Sr3VN3 (Cmcm), neutral Sr vacancy (site 1 of 2), 28-atom cell | r²SCAN | total spin moment ms of the cell 2 Bohr magnetons | largest atomic spin magnetic moment 0.469 Bohr magnetons
MgZrIrAl (F-43m), Ta substituting for Zr, 1 in 8 | PBEsol (remark: doubtful: the moment doesn't fit the electron count, so bands are partly filled on this k-mesh) | total spin moment ms of the cell 0.625 Bohr magnetons | largest atomic spin magnetic moment 0.041 Bohr magnetons
wurtzite MgSe (P63mc), chromium substitutional on magnesium (Cr_Mg), 1 out of 24 | r²SCAN | total spin moment ms of the cell 4 Bohr magnetons | largest atomic spin magnetic moment 3.595 Bohr magnetons
6H-Ba3SrTa2O9, neutral strontium on the tantalum site (Sr_Ta), 30-atom host supercell | HSEsol | total spin moment ms of the cell 3 Bohr magnetons | largest atomic spin magnetic moment 0.846 Bohr magnetons
B-type Y2O3, lead substitutional on yttrium (Pb_Y) (site 2 of 3), 1 out of 12 | PBEsol (remark: doubtful: the moment doesn't fit the electron count, so bands are partly filled on this k-mesh) | total spin moment ms of the cell 0.628 Bohr magnetons | largest atomic spin magnetic moment 0.109 Bohr magnetons
ZnSnSb2 (I-42d), chromium substitutional on tin (Cr_Sn), 1 out of 8 | M08-SO | total spin moment ms of the cell 2 Bohr magnetons | largest atomic spin magnetic moment 3.950 Bohr magnetons
Cs2K2HgSb2 (R-3m), thallium substitutional on mercury (Tl_Hg), 1 out of 4 | r²SCAN | total spin moment ms of the cell 0.926 Bohr magnetons | largest atomic spin magnetic moment 0.087 Bohr magnetons
BeTe (F-43m), Pt substituting for Be, 1 in 16 | HSE06 (remark: doubtful: the k-mesh, or the interpolation on it, may be too coarse) | total spin moment ms of the cell 0.250 Bohr magnetons | largest atomic spin magnetic moment 0.082 Bohr magnetons